Hg2Mg2Zn2SSe5 (Cm); HSE06 hybrid DFT; density 5.439 g cm⁻³; mean distance to the closest neighbouring atom 2.499 Å; lattice parameter a 13.81 Å; unit-cell edge length b 4.169 Å; length of lattice vector c 11.82 Å; conventional unit-cell parameter β 115.3 °
Zr4Ta2Si5 (C2/m); r2SCAN meta-GGA; density 6.621 g cm⁻³; mean distance to the closest neighbouring atom 2.558 Å; lattice parameter a 6.505 Å; unit-cell edge length b 11.07 Å; length of lattice vector c 6.466 Å; conventional unit-cell parameter β 110.9 °
CdGeO3 (R-3c); r2SCAN meta-GGA; density 7.457 g cm⁻³; mean distance to the closest neighbouring atom 1.973 Å; lattice parameter a 5.274 Å; length of lattice vector c 12.93 Å; average distance d_avg from Cd to the 3 nearest atoms 2.205 Å; vs observed: CdGeO3 (diopside type, C2/c): density = 5.7 g/cm³ (direct density measurement)
Cr3W3B8 (P-1); GGA-PBEsol; density 10.71 g cm⁻³; mean distance to the closest neighbouring atom 1.965 Å; lattice parameter a 4.275 Å; unit-cell edge length b 4.295 Å; length of lattice vector c 7.038 Å; average distance d_avg from Cr to the 7 nearest atoms 2.258 Å
HfP2O6ClF (P3m1); HSE06+D3; density 3.582 g cm⁻³; mean distance to the closest neighbouring atom 1.600 Å; lattice parameter a 5.407 Å; average nearest-neighbor distance for fluorine atoms 1.539 Å; average nearest-neighbor distance for chlorine atoms 1.977 Å
NbWNi2Ge2 (Pmn21); r2SCAN meta-GGA; density 10.86 g cm⁻³; mean distance to the closest neighbouring atom 2.437 Å; lattice parameter a 3.648 Å; unit-cell edge length b 6.266 Å; length of lattice vector c 7.216 Å; average distance d_avg from Nb to the 16 nearest atoms 2.931 Å
HfNbTaTiC4 (P-1); r2SCAN meta-GGA; density 10.13 g cm⁻³; mean distance to the closest neighbouring atom 2.220 Å; lattice parameter a 5.484 Å; unit-cell edge length b 6.334 Å; length of lattice vector c 6.334 Å; average distance d_avg from Ti to the 6 nearest atoms 2.214 Å
HfZr3Ti4Al6 (Imm2); r2SCAN meta-GGA; density 5.354 g cm⁻³; mean distance to the closest neighbouring atom 2.686 Å; lattice parameter a 5.271 Å; unit-cell edge length b 10.38 Å; length of lattice vector c 9.130 Å; average distance d_avg from Hf to the 15 nearest atoms 3.119 Å
Ca4CdHg3Ge4 (I-42m); r2SCAN meta-GGA; density 6.722 g cm⁻³; mean distance to the closest neighbouring atom 2.936 Å; lattice parameter a 6.288 Å; length of lattice vector c 14.56 Å; average distance d_avg from Hg to the 12 nearest atoms 3.093 Å; average distance d_avg from Cd to the 12 nearest atoms 3.095 Å
Ga4NAsPSb (C2); HSE06 hybrid DFT; density 5.454 g cm⁻³; mean distance to the closest neighbouring atom 2.181 Å; average distance d_avg from As to the 4 nearest atoms 2.456 Å; average distance d_avg from P to the 4 nearest atoms 2.378 Å
MnAgIn2S4 (I-42m); GGA-PBEsol; density 4.606 g cm⁻³; mean distance to the closest neighbouring atom 2.407 Å; lattice parameter a 5.779 Å; length of lattice vector c 11.24 Å; average distance d_avg from S to the 4 nearest atoms 2.483 Å
TaNb3Se3S3 (Pm); r2SCAN meta-GGA; density 6.782 g cm⁻³; mean distance to the closest neighbouring atom 2.498 Å; lattice parameter a 6.421 Å; unit-cell edge length b 3.411 Å; length of lattice vector c 9.137 Å; conventional unit-cell parameter β 104.1 °
Ca4SbTe2Br (Cccm); r2SCAN meta-GGA; density 4.015 g cm⁻³; mean distance to the closest neighbouring atom 3.126 Å; lattice parameter a 8.990 Å; unit-cell edge length b 12.62 Å; length of lattice vector c 8.999 Å; average distance d_avg from Sb to the 6 nearest atoms 3.105 Å
SrCaCr2O8 (C2/m); HSE06 hybrid DFT; density 3.365 g cm⁻³; mean distance to the closest neighbouring atom 1.766 Å; lattice parameter a 10.69 Å; unit-cell edge length b 5.700 Å; length of lattice vector c 7.846 Å; conventional unit-cell parameter β 132.0 °
Ba6Al3GaGe2Si2 (P1); r2SCAN meta-GGA; density 4.420 g cm⁻³; mean distance to the closest neighbouring atom 2.957 Å; lattice parameter a 6.709 Å; unit-cell edge length b 6.709 Å; length of lattice vector c 10.51 Å; average distance d_avg from Al to the 3 nearest atoms 2.562 Å
ScSbS3 (C2/m); rev-vdW-DF2; density 4.053 g cm⁻³; mean distance to the closest neighbouring atom 2.562 Å; lattice parameter a 13.32 Å; unit-cell edge length b 3.601 Å; length of lattice vector c 8.990 Å; conventional unit-cell parameter β 91.90 °
Hf2Ir2Co2ZnIn (P-4m2); GGA-PBEsol; density 14.36 g cm⁻³; mean distance to the closest neighbouring atom 2.677 Å; average distance d_avg from In to the 8 nearest atoms 2.722 Å; average distance d_avg from Zn to the 8 nearest atoms 2.664 Å
LaYCu2S2Te2 (Pc); HSE06 hybrid DFT; density 6.171 g cm⁻³; mean distance to the closest neighbouring atom 2.517 Å; lattice parameter a 6.424 Å; unit-cell edge length b 7.594 Å; length of lattice vector c 7.458 Å; conventional unit-cell parameter β 94.22 °
Rh6SnPb (Cmmm); r2SCAN meta-GGA; density 12.68 g cm⁻³; mean distance to the closest neighbouring atom 2.763 Å; lattice parameter a 5.689 Å; unit-cell edge length b 7.615 Å; length of lattice vector c 5.705 Å; average distance d_avg from Sn to the 12 nearest atoms 2.785 Å
Y3TiO6 (R3); GGA-PBEsol; density 5.200 g cm⁻³; mean distance to the closest neighbouring atom 2.106 Å; lattice parameter a 5.600 Å; length of lattice vector c 14.48 Å; average distance d_avg from Ti to the 6 nearest atoms 2.064 Å; average distance d_avg from Y to the 6 nearest atoms 2.274 Å
Al3In3Ga2P2As6 (Cm); r2SCAN meta-GGA; density 4.625 g cm⁻³; mean distance to the closest neighbouring atom 2.460 Å; lattice parameter a 27.79 Å; unit-cell edge length b 4.073 Å; length of lattice vector c 7.060 Å; conventional unit-cell parameter β 104.7 °
Ti2V2ZnAlC2 (Imm2); r2SCAN meta-GGA; density 5.128 g cm⁻³; mean distance to the closest neighbouring atom 2.212 Å; lattice parameter a 2.976 Å; unit-cell edge length b 26.64 Å; length of lattice vector c 5.129 Å; average distance d_avg from V to the 3 nearest atoms 2.021 Å
TaTi3P4 (C2); r2SCAN meta-GGA; density 5.968 g cm⁻³; mean distance to the closest neighbouring atom 2.496 Å; lattice parameter a 4.677 Å; unit-cell edge length b 11.41 Å; length of lattice vector c 4.676 Å; conventional unit-cell parameter β 90.29 °
Ti8V4Pd3Au (Cm); r2SCAN meta-GGA; density 7.507 g cm⁻³; mean distance to the closest neighbouring atom 2.535 Å; lattice parameter a 9.890 Å; unit-cell edge length b 9.962 Å; length of lattice vector c 6.991 Å; conventional unit-cell parameter β 134.9 °
CuAgIn2Sn2Se8 (Imm2); HSE06 hybrid DFT; density 5.980 g cm⁻³; mean distance to the closest neighbouring atom 2.591 Å; lattice parameter a 7.933 Å; unit-cell edge length b 7.942 Å; length of lattice vector c 11.20 Å; average distance d_avg from Cu to the 4 nearest atoms 2.520 Å
orthorhombic CaZrO3; r2SCAN meta-GGA; density 4.595 g cm⁻³; mean distance to the closest neighbouring atom 2.147 Å; lattice parameter a 5.780 Å; unit-cell edge length b 8.022 Å; length of lattice vector c 5.589 Å; average distance d_avg from Ca to the 8 nearest atoms 2.569 Å; vs observed: density = 4.621 g/cm³ (perovskite type, X-ray cell volume), a = 4.02 Å (perovskite, on the paper's own axes)
Ti5ReMo2 (Pmm2); r2SCAN meta-GGA; density 7.938 g cm⁻³; mean distance to the closest neighbouring atom 2.681 Å; lattice parameter a 3.155 Å; unit-cell edge length b 6.345 Å; length of lattice vector c 6.451 Å; average distance d_avg from Mo to the 8 nearest atoms 2.702 Å
hexagonal LaCl3; GGA-PBEsol; density 3.954 g cm⁻³; mean distance to the closest neighbouring atom 2.915 Å; lattice parameter a 7.429 Å; length of lattice vector c 4.310 Å; average distance d_avg from La to the 9 nearest atoms 2.921 Å; vs observed: density = 3842 kg/m³ (298 K), a = 7.483, c = 4.364 Å (hexagonal)
Ta3TiV4Si4 (I4mm); r2SCAN meta-GGA; density 8.661 g cm⁻³; mean distance to the closest neighbouring atom 2.541 Å; lattice parameter a 4.996 Å; length of lattice vector c 13.93 Å; average distance d_avg from Ta to the 5 nearest atoms 2.609 Å; average distance d_avg from Ti to the 5 nearest atoms 2.606 Å
PdSeS (P213); r2SCAN meta-GGA; density 6.410 g cm⁻³; mean distance to the closest neighbouring atom 2.319 Å; lattice parameter a 6.085 Å; average distance d_avg from Se to the 4 nearest atoms 2.508 Å; average distance d_avg from S to the 4 nearest atoms 2.452 Å
ZnIn2S4 (P-42m); GGA-PBEsol; density 4.295 g cm⁻³; mean distance to the closest neighbouring atom 2.376 Å; lattice parameter a 5.525 Å; length of lattice vector c 5.360 Å; average distance d_avg from S to the 3 nearest atoms 2.428 Å; vs observed: ZnIn2S4 ((III)a layered polytype, R3m): density = 4.38 g/cm³
Al3BNAs2P (Cm); r2SCAN meta-GGA; density 3.582 g cm⁻³; mean distance to the closest neighbouring atom 2.008 Å; average distance d_avg from P to the 3 nearest atoms 2.201 Å; average distance d_avg from As to the 3 nearest atoms 2.318 Å